Task: estimate the r2SCAN-D4//ωB97X-D3(BJ) result for the gas-phase dissociative ionization e⁻ + RhCp(CO)(N2) → RhCp(CO) + N2⁺ + 2 e⁻ (remark: not checked against measurements; a ground state's spin is unsure).
Answer: E_th (thermochemical, 0 K) 16.88 eV

Task: estimate the PBE0-D3(BJ)//ωB97X-D3(BJ) result for the gas-phase dissociative electron attachment e⁻ + MgEtCl → MgEt⁻ + Cl (remark: not checked against measurements).
Answer: E_th (thermochemical, 0 K) 3.93 eV

Q: What does r2SCAN-D4//ωB97X-D3(BJ) give for the gas-phase dissociative ionization e⁻ + PH2Cl → PHCl⁺ + H + 2 e⁻ (remark: not checked against measurements)?
A: The E_th (thermochemical, 0 K) is 12.38 eV.

Task: estimate the CCSD(T)//ωB97X-D3(BJ) result for the gas-phase dissociative electron attachment e⁻ + GeCl(NH2)3 → GeCl(NH2)2⁻ + NH2 (remark: not checked against measurements).
Answer: E_th (thermochemical, 0 K) 1.31 eV